Ti4Ta3VMn2 (Amm2) was studied in MACE-MPA-0 (machine-learned potential), where its heat of formation equals -0.03 eV per atom.

ordered CaPd2Si0.5Ge0.5P (Amm2) was studied in SevenNet-0 (machine-learned potential), where its volume per atom equals 17.7 Å³/atom.

Bi2OSe2 (Cmc21) was studied in LDA, where its electron band mass equals 0.27 m₀.

Li2NaTaS4 (P-42m) (+3% biaxial strain parallel to (001)) was studied in r2SCAN, where its lowest q = 0 optical phonon frequency ν_opt (minus sign if imaginary) equals 65.65 1/cm, its direction-averaged optical dielectric constant equals 2.537, its directionally averaged long-wavelength refractive index equals 1.593 and its optical anisotropy Δn (n_e − n_o) equals -0.076.

In5GaAsPSb4 (Cm) (uniaxially strained by -0.5% along [100]) was studied in PBEsol, where its volume per atom equals 30.8 Å³/atom.

Sr2Ag3In (Cm) (pressure: 2 GPa) was studied in LDA, where its calculated band gap equals 0.00 eV.

ordered Hf0.5Zr0.5Au4 (P4/m) was studied in N12 (remark: doubtful), where its N(E) within ~0.2 eV of E_F equals 0.364 states/eV per atom.

Within HSEsol, Ru2CuAl (P4/mmm) is found to have a calculated band gap of 0.00 eV.